First-principles data

When Al2Zn2N2SO in Pm, monoclinic (in the Zn2Ga2N2SO lattice) is calculated with PBEsol, the electron effective mass m* is 0.23 m0.
When Al4CaBaSe4Te4 in C222, orthorhombic (+1.5% uniaxial deformation along [010]) is calculated with PBEsol, the electron effective mass m* is 0.40 m0.
When NaMgRbTe2 in I-4m2, tetragonal is calculated with HSE06, the electron effective mass m* is 0.22 m0.
When Al2GeSe in I-42d, tetragonal ((001) biaxial strain, ε = -0.8%) is calculated with MS1, the electron effective mass m* is 0.35 m0.